Calculated properties

Cl2SnZr [P-3m1, trigonal] by r2SCAN+rVV10 -> density 4.85 g/cm³, cohesive energy 4.44 eV/atom, states at Fermi level 0.248 per eV per atom